Simulation summary

gaseous H2CS, name: thioformaldehyde; G0W0@ωB97X-D3(BJ)//ωB97X-D3(BJ); binding energy of occupied level 1 (counted from the highest, with levels of like energy grouped): 9.4 eV; binding energy of occupied level 2 (counted from the highest, with levels of like energy grouped): 11.8 eV; binding energy of occupied level 3 (counted from the highest, with levels of like energy grouped): 14.1 eV; binding energy of occupied level 4 (counted from the highest, with levels of like energy grouped): 16.2 eV; binding energy of occupied level 5 (counted from the highest, with levels of like energy grouped): 19.9 eV
gaseous GaMe2(SiH3), name: dimethyl(silyl)gallium; G0W0@ωB97X-D3(BJ)//ωB97X-D3(BJ); binding energy of occupied level 1 (counted from the highest, with levels of like energy grouped): 9.3 eV
gaseous HfOI, name: iodooxohafnium; G0W0@ωB97X-D3(BJ)//ωB97X-D3(BJ) (remark: not checked against measurements); binding energy of occupied level 1 (counted from the highest, with levels of like energy grouped): 7.7 eV; binding energy of occupied level 2 (counted from the highest, with levels of like energy grouped): 9.9 eV; binding energy of occupied level 3 (counted from the highest, with levels of like energy grouped): 10.2 eV; binding energy of occupied level 4 (counted from the highest, with levels of like energy grouped): 11.1 eV; binding energy of occupied level 5 (counted from the highest, with levels of like energy grouped): 11.5 eV; binding energy of occupied level 6 (counted from the highest, with levels of like energy grouped): 11.5 eV
gaseous Mo(SiMe3)F5, name: pentafluoro(trimethylsilyl)molybdenum; G0W0@ωB97X-D3(BJ)//ωB97X-D3(BJ) (remark: not checked against measurements); binding energy of occupied level 1 (counted from the highest, with levels of like energy grouped): 9.8 eV; binding energy of occupied level 2 (counted from the highest, with levels of like energy grouped): 11.9 eV; binding energy of occupied level 3 (counted from the highest, with levels of like energy grouped): 13.7 eV; binding energy of occupied level 4 (counted from the highest, with levels of like energy grouped): 14.0 eV; binding energy of occupied level 5 (counted from the highest, with levels of like energy grouped): 14.3 eV; binding energy of occupied level 6 (counted from the highest, with levels of like energy grouped): 14.6 eV
gaseous ScCp2(SiH3), name: bis(cyclopentadienyl)(silyl)scandium; G0W0@ωB97X-D3(BJ)//ωB97X-D3(BJ) (remark: not checked against measurements); binding energy of occupied level 1 (counted from the highest, with levels of like energy grouped): 7.7 eV; binding energy of occupied level 2 (counted from the highest, with levels of like energy grouped): 8.8 eV; binding energy of occupied level 3 (counted from the highest, with levels of like energy grouped): 9.2 eV; binding energy of occupied level 4 (counted from the highest, with levels of like energy grouped): 9.3 eV; binding energy of occupied level 5 (counted from the highest, with levels of like energy grouped): 9.4 eV; binding energy of occupied level 6 (counted from the highest, with levels of like energy grouped): 11.0 eV
gaseous Nb(NtBu)Cl2, name: (tert-butylimido)dichloroniobium; G0W0@ωB97X-D3(BJ)//ωB97X-D3(BJ) (remark: not checked against measurements); binding energy of occupied level 1 (counted from the highest, with levels of like energy grouped): 8.2 eV; binding energy of occupied level 2 (counted from the highest, with levels of like energy grouped): 9.9 eV; binding energy of occupied level 3 (counted from the highest, with levels of like energy grouped): 10.4 eV; binding energy of occupied level 4 (counted from the highest, with levels of like energy grouped): 11.8 eV; binding energy of occupied level 5 (counted from the highest, with levels of like energy grouped): 12.1 eV; binding energy of occupied level 6 (counted from the highest, with levels of like energy grouped): 12.6 eV
gaseous CF3Br, name: bromotrifluoromethane; G0W0@ωB97X-D3(BJ)//ωB97X-D3(BJ); binding energy of occupied level 1 (counted from the highest, with levels of like energy grouped): 11.9 eV; binding energy of occupied level 2 (counted from the highest, with levels of like energy grouped): 14.2 eV; binding energy of occupied level 3 (counted from the highest, with levels of like energy grouped): 16.0 eV; binding energy of occupied level 4 (counted from the highest, with levels of like energy grouped): 16.6 eV; binding energy of occupied level 5 (counted from the highest, with levels of like energy grouped): 17.6 eV; binding energy of occupied level 6 (counted from the highest, with levels of like energy grouped): 19.9 eV
gaseous CrO2F, name: fluorodioxochromium; G0W0@ωB97X-D3(BJ)//ωB97X-D3(BJ) (remark: not checked against measurements); binding energy of occupied level 1 (counted from the highest, with levels of like energy grouped): 11.5 eV; binding energy of occupied level 2 (counted from the highest, with levels of like energy grouped): 12.6 eV; binding energy of occupied level 3 (counted from the highest, with levels of like energy grouped): 13.7 eV; binding energy of occupied level 4 (counted from the highest, with levels of like energy grouped): 14.0 eV; binding energy of occupied level 5 (counted from the highest, with levels of like energy grouped): 14.0 eV; binding energy of occupied level 6 (counted from the highest, with levels of like energy grouped): 14.6 eV
gaseous IrH(CO)2, name: dicarbonylhydridoiridium; G0W0@ωB97X-D3(BJ)//ωB97X-D3(BJ) (remark: not checked against measurements); binding energy of occupied level 1 (counted from the highest, with levels of like energy grouped): 8.3 eV; binding energy of occupied level 2 (counted from the highest, with levels of like energy grouped): 8.8 eV; binding energy of occupied level 3 (counted from the highest, with levels of like energy grouped): 9.2 eV; binding energy of occupied level 4 (counted from the highest, with levels of like energy grouped): 10.1 eV; binding energy of occupied level 5 (counted from the highest, with levels of like energy grouped): 13.1 eV; binding energy of occupied level 6 (counted from the highest, with levels of like energy grouped): 14.9 eV
gaseous MnF2, name: manganese difluoride; G0W0@ωB97X-D3(BJ)//ωB97X-D3(BJ) (remark: not checked against measurements); binding energy of occupied level 1 (counted from the highest, with levels of like energy grouped): 11.7 eV; binding energy of occupied level 2 (counted from the highest, with levels of like energy grouped): 12.2 eV; binding energy of occupied level 3 (counted from the highest, with levels of like energy grouped): 13.8 eV; binding energy of occupied level 4 (counted from the highest, with levels of like energy grouped): 14.2 eV; binding energy of occupied level 5 (counted from the highest, with levels of like energy grouped): 14.4 eV; binding energy of occupied level 6 (counted from the highest, with levels of like energy grouped): 15.5 eV
gaseous Cp, name: cyclopentadienyl radical; G0W0@ωB97X-D3(BJ)//ωB97X-D3(BJ) (remark: not checked against measurements); binding energy of occupied level 1 (counted from the highest, with levels of like energy grouped): 8.6 eV; binding energy of occupied level 2 (counted from the highest, with levels of like energy grouped): 8.8 eV; binding energy of occupied level 3 (counted from the highest, with levels of like energy grouped): 12.2 eV; binding energy of occupied level 4 (counted from the highest, with levels of like energy grouped): 13.2 eV; binding energy of occupied level 5 (counted from the highest, with levels of like energy grouped): 13.2 eV; binding energy of occupied level 6 (counted from the highest, with levels of like energy grouped): 13.5 eV
gaseous AlMeBr, name: bromo(methyl)aluminium; G0W0@ωB97X-D3(BJ)//ωB97X-D3(BJ) (remark: not checked against measurements); binding energy of occupied level 1 (counted from the highest, with levels of like energy grouped): 8.0 eV; binding energy of occupied level 2 (counted from the highest, with levels of like energy grouped): 10.7 eV; binding energy of occupied level 3 (counted from the highest, with levels of like energy grouped): 10.9 eV; binding energy of occupied level 4 (counted from the highest, with levels of like energy grouped): 11.1 eV; binding energy of occupied level 5 (counted from the highest, with levels of like energy grouped): 11.6 eV; binding energy of occupied level 6 (counted from the highest, with levels of like energy grouped): 13.3 eV
gaseous Ni(acac)2, name: bis(acetylacetonato)nickel; G0W0@ωB97X-D3(BJ)//ωB97X-D3(BJ) (remark: not checked against measurements; a ground state's spin is unsure; spin-contaminated); binding energy of occupied level 1 (counted from the highest, with levels of like energy grouped): 8.1 eV; binding energy of occupied level 2 (counted from the highest, with levels of like energy grouped): 8.8 eV; binding energy of occupied level 3 (counted from the highest, with levels of like energy grouped): 8.9 eV; binding energy of occupied level 4 (counted from the highest, with levels of like energy grouped): 9.2 eV; binding energy of occupied level 5 (counted from the highest, with levels of like energy grouped): 9.7 eV; binding energy of occupied level 6 (counted from the highest, with levels of like energy grouped): 9.8 eV
gaseous SiH3(CH2Ph), name: (benzyl)silane; G0W0@ωB97X-D3(BJ)//ωB97X-D3(BJ); binding energy of occupied level 1 (counted from the highest, with levels of like energy grouped): 8.8 eV; binding energy of occupied level 2 (counted from the highest, with levels of like energy grouped): 9.2 eV; binding energy of occupied level 3 (counted from the highest, with levels of like energy grouped): 11.6 eV; binding energy of occupied level 4 (counted from the highest, with levels of like energy grouped): 12.1 eV; binding energy of occupied level 5 (counted from the highest, with levels of like energy grouped): 12.1 eV; binding energy of occupied level 6 (counted from the highest, with levels of like energy grouped): 12.4 eV
gaseous FSO3H, name: fluorosulfonic acid; G0W0@ωB97X-D3(BJ)//ωB97X-D3(BJ); binding energy of occupied level 1 (counted from the highest, with levels of like energy grouped): 13.1 eV; binding energy of occupied level 2 (counted from the highest, with levels of like energy grouped): 13.5 eV; binding energy of occupied level 3 (counted from the highest, with levels of like energy grouped): 14.0 eV; binding energy of occupied level 4 (counted from the highest, with levels of like energy grouped): 14.8 eV; binding energy of occupied level 5 (counted from the highest, with levels of like energy grouped): 15.6 eV; binding energy of occupied level 6 (counted from the highest, with levels of like energy grouped): 16.3 eV
gaseous RuCp(allyl)(CO), name: (allyl)(carbonyl)(cyclopentadienyl)ruthenium; G0W0@ωB97X-D3(BJ)//ωB97X-D3(BJ) (remark: not checked against measurements); binding energy of occupied level 1 (counted from the highest, with levels of like energy grouped): 7.8 eV; binding energy of occupied level 2 (counted from the highest, with levels of like energy grouped): 7.9 eV; binding energy of occupied level 3 (counted from the highest, with levels of like energy grouped): 8.5 eV; binding energy of occupied level 4 (counted from the highest, with levels of like energy grouped): 8.7 eV; binding energy of occupied level 5 (counted from the highest, with levels of like energy grouped): 9.7 eV; binding energy of occupied level 6 (counted from the highest, with levels of like energy grouped): 10.3 eV
gaseous SiH2(OMe)2, name: dimethoxysilane; G0W0@ωB97X-D3(BJ)//ωB97X-D3(BJ); binding energy of occupied level 1 (counted from the highest, with levels of like energy grouped): 11.1 eV; binding energy of occupied level 2 (counted from the highest, with levels of like energy grouped): 11.4 eV; binding energy of occupied level 3 (counted from the highest, with levels of like energy grouped): 11.5 eV; binding energy of occupied level 4 (counted from the highest, with levels of like energy grouped): 12.5 eV; binding energy of occupied level 5 (counted from the highest, with levels of like energy grouped): 12.9 eV; binding energy of occupied level 6 (counted from the highest, with levels of like energy grouped): 14.4 eV
gaseous AlHBr2, name: dibromohydridoaluminium; G0W0@ωB97X-D3(BJ)//ωB97X-D3(BJ); binding energy of occupied level 1 (counted from the highest, with levels of like energy grouped): 11.0 eV
gaseous SiH2(SiMe3), name: dihydrido(trimethylsilyl)silicon; G0W0@ωB97X-D3(BJ)//ωB97X-D3(BJ) (remark: not checked against measurements); binding energy of occupied level 1 (counted from the highest, with levels of like energy grouped): 7.9 eV; binding energy of occupied level 2 (counted from the highest, with levels of like energy grouped): 10.0 eV; binding energy of occupied level 3 (counted from the highest, with levels of like energy grouped): 10.3 eV; binding energy of occupied level 4 (counted from the highest, with levels of like energy grouped): 11.1 eV; binding energy of occupied level 5 (counted from the highest, with levels of like energy grouped): 12.3 eV; binding energy of occupied level 6 (counted from the highest, with levels of like energy grouped): 13.8 eV
gaseous RhMeCl, name: chloro(methyl)rhodium; G0W0@ωB97X-D3(BJ)//ωB97X-D3(BJ) (remark: not checked against measurements); binding energy of occupied level 1 (counted from the highest, with levels of like energy grouped): 9.0 eV; binding energy of occupied level 2 (counted from the highest, with levels of like energy grouped): 9.2 eV; binding energy of occupied level 3 (counted from the highest, with levels of like energy grouped): 9.3 eV; binding energy of occupied level 4 (counted from the highest, with levels of like energy grouped): 9.4 eV; binding energy of occupied level 5 (counted from the highest, with levels of like energy grouped): 9.9 eV; binding energy of occupied level 6 (counted from the highest, with levels of like energy grouped): 9.9 eV
gaseous HfCp2Me, name: bis(cyclopentadienyl)(methyl)hafnium; G0W0@ωB97X-D3(BJ)//ωB97X-D3(BJ) (remark: not checked against measurements); binding energy of occupied level 1 (counted from the highest, with levels of like energy grouped): 5.5 eV; binding energy of occupied level 2 (counted from the highest, with levels of like energy grouped): 8.7 eV; binding energy of occupied level 3 (counted from the highest, with levels of like energy grouped): 8.9 eV; binding energy of occupied level 4 (counted from the highest, with levels of like energy grouped): 9.3 eV; binding energy of occupied level 5 (counted from the highest, with levels of like energy grouped): 9.4 eV; binding energy of occupied level 6 (counted from the highest, with levels of like energy grouped): 12.6 eV
gaseous Ni(C2Me2)(CO)2, name: (2-butyne)dicarbonylnickel; G0W0@ωB97X-D3(BJ)//ωB97X-D3(BJ) (remark: not checked against measurements); binding energy of occupied level 1 (counted from the highest, with levels of like energy grouped): 8.0 eV; binding energy of occupied level 2 (counted from the highest, with levels of like energy grouped): 8.2 eV; binding energy of occupied level 3 (counted from the highest, with levels of like energy grouped): 8.4 eV; binding energy of occupied level 4 (counted from the highest, with levels of like energy grouped): 8.5 eV; binding energy of occupied level 5 (counted from the highest, with levels of like energy grouped): 8.5 eV; binding energy of occupied level 6 (counted from the highest, with levels of like energy grouped): 10.1 eV
gaseous C6F14, name: perfluorohexane; G0W0@ωB97X-D3(BJ)//ωB97X-D3(BJ); binding energy of occupied level 1 (counted from the highest, with levels of like energy grouped): 13.0 eV; binding energy of occupied level 2 (counted from the highest, with levels of like energy grouped): 14.3 eV; binding energy of occupied level 3 (counted from the highest, with levels of like energy grouped): 15.2 eV; binding energy of occupied level 4 (counted from the highest, with levels of like energy grouped): 15.8 eV; binding energy of occupied level 5 (counted from the highest, with levels of like energy grouped): 16.2 eV; binding energy of occupied level 6 (counted from the highest, with levels of like energy grouped): 16.6 eV
gaseous Ni(CO)3(OH2), name: aquatricarbonylnickel; G0W0@ωB97X-D3(BJ)//ωB97X-D3(BJ) (remark: not checked against measurements); binding energy of occupied level 1 (counted from the highest, with levels of like energy grouped): 7.7 eV; binding energy of occupied level 2 (counted from the highest, with levels of like energy grouped): 7.8 eV; binding energy of occupied level 3 (counted from the highest, with levels of like energy grouped): 8.5 eV; binding energy of occupied level 4 (counted from the highest, with levels of like energy grouped): 13.7 eV; binding energy of occupied level 5 (counted from the highest, with levels of like energy grouped): 14.5 eV; binding energy of occupied level 6 (counted from the highest, with levels of like energy grouped): 15.5 eV